At the Stillinger-Weber (force field) level, Cd2HgSe2Te (P3m1) shows a Voigt–Reuss–Hill shear modulus of 22.73 GPa, a Young's modulus (Voigt–Reuss–Hill average) of 58.91 GPa, an elastic stiffness constant C11 of 78.63 GPa, an elastic stiffness constant C12 of 31.67 GPa, an elastic stiffness constant C13 of 31.31 GPa and an elastic stiffness constant C33 of 87.27 GPa.
According to HSE, MnCoRuSn (Pmmm) (remark: doubtful) has a Voigt–Reuss–Hill shear modulus of 76.31 GPa, a Young's modulus (Voigt–Reuss–Hill average) of 193.2 GPa, a Poisson's ratio from the Hill-averaged bulk and shear moduli of 0.266, a longitudinal wave speed cL in a polycrystal of 5.098 km/s, a transverse acoustic velocity vT in polycrystalline form of 2.879 km/s and a Debye temperature from elastic constants of 386.2 K.
At the PET-MAD-S 1.6 (machine-learned potential) level, KCaSb (P4/nmm) shows a Voigt–Reuss–Hill shear modulus of 10.98 GPa, a Young's modulus (Voigt–Reuss–Hill average) of 27.76 GPa, an elastic stiffness constant C11 of 41.95 GPa, an elastic stiffness constant C12 of 2.13 GPa, an elastic stiffness constant C13 of 14.09 GPa and an elastic stiffness constant C33 of 31.78 GPa.
At the PET-MAD-S 1.6 (machine-learned potential) level, Pb4SSeTe2 (R-3m) shows a Voigt–Reuss–Hill shear modulus of 22.91 GPa, a Young's modulus (Voigt–Reuss–Hill average) of 58.70 GPa, an elastic stiffness constant C11 of 74.04 GPa, an elastic stiffness constant C12 of 25.19 GPa, an elastic stiffness constant C13 of 35.28 GPa and an elastic stiffness constant C33 of 63.35 GPa.
According to PET-OMAD-S (machine-learned potential), chalcopyrite cadmium tin phosphide (I-42d) has a Voigt–Reuss–Hill shear modulus of 30.22 GPa, a Young's modulus (Voigt–Reuss–Hill average) of 77.75 GPa, an elastic stiffness constant C11 of 86.38 GPa, an elastic stiffness constant C12 of 46.96 GPa, an elastic stiffness constant C13 of 48.00 GPa and an elastic stiffness constant C33 of 87.15 GPa.
According to MACE-MPA-0 (machine-learned potential), CaBiS2Br (C2/m) has a Voigt–Reuss–Hill shear modulus of 16.13 GPa, a Young's modulus (Voigt–Reuss–Hill average) of 40.85 GPa, a Poisson's ratio from the Hill-averaged bulk and shear moduli of 0.266, a longitudinal wave speed cL in a polycrystal of 3.308 km/s, a transverse acoustic velocity vT in polycrystalline form of 1.867 km/s and a Debye temperature from elastic constants of 203.1 K.
At the PET-OMat-S (machine-learned potential) level, ordered Sn0.4Si0.1Ge0.5 (R3m) shows a Voigt–Reuss–Hill shear modulus of 29.46 GPa, a Young's modulus (Voigt–Reuss–Hill average) of 73.29 GPa, an elastic stiffness constant C11 of 91.59 GPa, an elastic stiffness constant C12 of 28.91 GPa, an elastic stiffness constant C13 of 22.11 GPa and an elastic stiffness constant C33 of 99.41 GPa.
At the PET-OMat-S (machine-learned potential) level, NaMgLa2 (Pmm2) shows a Voigt–Reuss–Hill shear modulus of 10.54 GPa, a Young's modulus (Voigt–Reuss–Hill average) of 26.87 GPa, a Poisson's ratio from the Hill-averaged bulk and shear moduli of 0.274, a longitudinal wave speed cL in a polycrystal of 2.856 km/s, a transverse acoustic velocity vT in polycrystalline form of 1.593 km/s and a Debye temperature from elastic constants of 165.5 K.
At the PET-OMAD-S (machine-learned potential) level, Ga2S2Te (I41md) shows a Voigt–Reuss–Hill shear modulus of 20.00 GPa, a Young's modulus (Voigt–Reuss–Hill average) of 48.47 GPa, an elastic stiffness constant C11 of 66.47 GPa, an elastic stiffness constant C12 of 3.91 GPa, an elastic stiffness constant C13 of 16.28 GPa and an elastic stiffness constant C33 of 46.99 GPa.
According to PET-MAD-S 1.6 (machine-learned potential), NaMgBi (R-3m) has a Voigt–Reuss–Hill shear modulus of 17.18 GPa, a Young's modulus (Voigt–Reuss–Hill average) of 42.82 GPa, an elastic stiffness constant C11 of 56.56 GPa, an elastic stiffness constant C12 of 18.58 GPa, an elastic stiffness constant C13 of 15.49 GPa and an elastic stiffness constant C33 of 43.57 GPa.
According to PET-OMAD-S (machine-learned potential), Ta4Au (I4/m) has a Voigt–Reuss–Hill shear modulus of 56.09 GPa, a Young's modulus (Voigt–Reuss–Hill average) of 153.1 GPa, an elastic stiffness constant C11 of 256.6 GPa, an elastic stiffness constant C12 of 141.2 GPa, an elastic stiffness constant C13 of 170.9 GPa and an elastic stiffness constant C33 of 221.9 GPa.
According to GGA-PBEsol, Ge6SiO8 (F-43m) has a Voigt–Reuss–Hill shear modulus of 22.63 GPa, a Young's modulus (Voigt–Reuss–Hill average) of 57.30 GPa, an elastic stiffness constant C11 of 60.25 GPa, an elastic stiffness constant C12 of 31.16 GPa and an elastic stiffness constant C44 of 30.43 GPa.
According to GGA-PBEsol, LaAgAlIn (F-43m) has a Voigt–Reuss–Hill shear modulus of 16.44 GPa, a Young's modulus (Voigt–Reuss–Hill average) of 45.63 GPa, an elastic stiffness constant C11 of 90.47 GPa, an elastic stiffness constant C12 of 55.99 GPa, an elastic stiffness constant C44 of 15.93 GPa and a Poisson's ratio from the Hill-averaged bulk and shear moduli of 0.387.
According to MACE-MPA-0 (machine-learned potential), MgLaLuSiO6 (R3) has a Voigt–Reuss–Hill shear modulus of 84.75 GPa, a Young's modulus (Voigt–Reuss–Hill average) of 211.9 GPa, a Γ-point frequency of the computational cell's topmost phonon branch of 694.1 cm⁻¹, an energy relative to the composition-weighted average of MgLa2SiO6 and MgLu2SiO6 in their R-3 forms of 21.59 meV/atom, a Poisson's ratio from the Hill-averaged bulk and shear moduli of 0.250 and a longitudinal wave speed cL in a polycrystal of 6.029 km/s.
At the GGA-PBEsol level, LiScSn2O6 (R3) shows a Voigt–Reuss–Hill shear modulus of 74.12 GPa, a Young's modulus (Voigt–Reuss–Hill average) of 189.4 GPa, an elastic stiffness constant C11 of 248.1 GPa, an elastic stiffness constant C12 of 103.4 GPa, an elastic stiffness constant C13 of 88.89 GPa and an elastic stiffness constant C33 of 223.0 GPa.
At the PET-OMat-S (machine-learned potential) level, Ta2Nb3CN4 (P-6m2) shows a Voigt–Reuss–Hill shear modulus of 201.1 GPa, a Young's modulus (Voigt–Reuss–Hill average) of 497.1 GPa, an elastic stiffness constant C11 of 564.2 GPa, an elastic stiffness constant C12 of 172.2 GPa, an elastic stiffness constant C13 of 157.1 GPa and an elastic stiffness constant C33 of 734.4 GPa.
According to PET-OMAD-S (machine-learned potential), SrSnS2 (P21/m) has a Voigt–Reuss–Hill shear modulus of 22.54 GPa, a Young's modulus (Voigt–Reuss–Hill average) of 58.13 GPa, a Poisson's ratio from the Hill-averaged bulk and shear moduli of 0.289, a longitudinal wave speed cL in a polycrystal of 4.153 km/s, a transverse acoustic velocity vT in polycrystalline form of 2.261 km/s and a Debye temperature from elastic constants of 255.2 K.
According to PET-MAD-S 1.6 (machine-learned potential), LaPdZnGe2 (I-4m2) has a Voigt–Reuss–Hill shear modulus of 38.29 GPa, a Young's modulus (Voigt–Reuss–Hill average) of 100.1 GPa, an elastic stiffness constant C11 of 151.3 GPa, an elastic stiffness constant C12 of 40.93 GPa, an elastic stiffness constant C13 of 66.36 GPa and an elastic stiffness constant C33 of 127.4 GPa.
At the r2SCAN+D3(BJ) level, Zr2TaSe4Te2 (C2/m) shows a Voigt–Reuss–Hill shear modulus of 21.55 GPa, a Young's modulus (Voigt–Reuss–Hill average) of 52.16 GPa and a Poisson's ratio from the Hill-averaged bulk and shear moduli of 0.210.
At the PET-MAD-S 1.6 (machine-learned potential) level, ordered Ba0.5Ca0.5HOAt (Cm) shows a Voigt–Reuss–Hill shear modulus of 7.66 GPa, a Young's modulus (Voigt–Reuss–Hill average) of 20.40 GPa, a Γ-point frequency of the computational cell's topmost phonon branch of 3721 cm⁻¹, an energy relative to the composition-weighted average of CaHOAt and BaHOAt in their C2/m forms of 12.94 meV/atom, a Poisson's ratio from the Hill-averaged bulk and shear moduli of 0.332 and a longitudinal wave speed cL in a polycrystal of 2.464 km/s.
According to PET-OMat-S (machine-learned potential), ordered Sn0.625Si0.375 (P-43m) has a Voigt–Reuss–Hill shear modulus of 30.51 GPa, a Young's modulus (Voigt–Reuss–Hill average) of 74.99 GPa, an elastic stiffness constant C11 of 75.50 GPa, an elastic stiffness constant C12 of 31.41 GPa, an elastic stiffness constant C44 of 37.94 GPa and a Poisson's ratio from the Hill-averaged bulk and shear moduli of 0.229.
According to PET-MAD-S 1.6 (machine-learned potential), ScMgPd6 (P4/mmm) has a Voigt–Reuss–Hill shear modulus of 50.97 GPa, a Young's modulus (Voigt–Reuss–Hill average) of 135.3 GPa, an elastic stiffness constant C11 of 171.5 GPa, an elastic stiffness constant C12 of 111.9 GPa, an elastic stiffness constant C13 of 110.7 GPa and an elastic stiffness constant C33 of 168.3 GPa.
At the PET-OMat-S (machine-learned potential) level, Hg3SSe2 (I-4m2) shows a Voigt–Reuss–Hill shear modulus of 15.14 GPa, a Young's modulus (Voigt–Reuss–Hill average) of 40.63 GPa, an elastic stiffness constant C11 of 69.04 GPa, an elastic stiffness constant C12 of 22.13 GPa, an elastic stiffness constant C13 of 37.57 GPa and an elastic stiffness constant C33 of 53.43 GPa.
According to PET-OMat-S (machine-learned potential), TiW2TaSi4 (Pmm2) has a Voigt–Reuss–Hill shear modulus of 61.75 GPa, a Young's modulus (Voigt–Reuss–Hill average) of 166.1 GPa, a Poisson's ratio from the Hill-averaged bulk and shear moduli of 0.345, a longitudinal wave speed cL in a polycrystal of 5.206 km/s, a transverse acoustic velocity vT in polycrystalline form of 2.531 km/s and a Debye temperature from elastic constants of 341.3 K.
At the PET-OMat-S+D3(BJ) (machine-learned potential) level, Sb3AsS2Se4 (Cm) shows a Voigt–Reuss–Hill shear modulus of 19.22 GPa, a Young's modulus (Voigt–Reuss–Hill average) of 48.69 GPa, a Γ-point frequency of the computational cell's topmost phonon branch of 238.1 cm⁻¹ and a Poisson's ratio from the Hill-averaged bulk and shear moduli of 0.267.
According to MACE-MPA-0 (machine-learned potential), LaYO2 (R-3m) has a Voigt–Reuss–Hill shear modulus of 45.16 GPa, a Young's modulus (Voigt–Reuss–Hill average) of 118.0 GPa, an elastic stiffness constant C11 of 151.7 GPa, an elastic stiffness constant C12 of 60.72 GPa, an elastic stiffness constant C13 of 72.00 GPa and an elastic stiffness constant C33 of 223.1 GPa.
At the SevenNet-l3i5 (machine-learned potential) level, La2Ni2SiAs (P-6m2) shows a Voigt–Reuss–Hill shear modulus of 28.73 GPa, a Young's modulus (Voigt–Reuss–Hill average) of 78.55 GPa, an elastic stiffness constant C11 of 143.7 GPa, an elastic stiffness constant C12 of 97.75 GPa, an elastic stiffness constant C13 of 76.21 GPa and an elastic stiffness constant C33 of 115.2 GPa.
At the PET-MAD-S 1.6 (machine-learned potential) level, Tl2NaIrF6 (Fm-3m) shows a Voigt–Reuss–Hill shear modulus of 25.01 GPa, a Young's modulus (Voigt–Reuss–Hill average) of 64.40 GPa, an elastic stiffness constant C11 of 97.50 GPa, an elastic stiffness constant C12 of 26.97 GPa, an elastic stiffness constant C44 of 19.82 GPa and a Poisson's ratio from the Hill-averaged bulk and shear moduli of 0.287.
At the PET-OMAD-S (machine-learned potential) level, NaZnSeH (R-3m) shows a Voigt–Reuss–Hill shear modulus of 19.03 GPa, a Young's modulus (Voigt–Reuss–Hill average) of 48.05 GPa, an elastic stiffness constant C11 of 75.91 GPa, an elastic stiffness constant C12 of 27.47 GPa, an elastic stiffness constant C13 of 19.66 GPa and an elastic stiffness constant C33 of 38.24 GPa.
According to SevenNet-l3i5 (machine-learned potential), RuPd2NiGe2 (P-4m2) has a Voigt–Reuss–Hill shear modulus of 30.14 GPa, a Young's modulus (Voigt–Reuss–Hill average) of 85.02 GPa, an elastic stiffness constant C11 of 170.1 GPa, an elastic stiffness constant C12 of 139.3 GPa, an elastic stiffness constant C13 of 147.9 GPa and an elastic stiffness constant C33 of 253.6 GPa.
At the PET-OMAD-S (machine-learned potential) level, SrMgIn2 (Fm-3m) shows a Voigt–Reuss–Hill shear modulus of 12.18 GPa, a Young's modulus (Voigt–Reuss–Hill average) of 32.80 GPa, an elastic stiffness constant C11 of 45.85 GPa, an elastic stiffness constant C12 of 30.67 GPa, an elastic stiffness constant C44 of 16.72 GPa and a Poisson's ratio from the Hill-averaged bulk and shear moduli of 0.347.
According to GGA-PBEsol, CdV2O6 (cadmium metavanadate) (Amm2) has a Voigt–Reuss–Hill shear modulus of 10.93 GPa, a Young's modulus (Voigt–Reuss–Hill average) of 30.91 GPa, a Poisson's ratio from the Hill-averaged bulk and shear moduli of 0.414, a longitudinal wave speed cL in a polycrystal of 4.714 km/s and a transverse acoustic velocity vT in polycrystalline form of 1.803 km/s.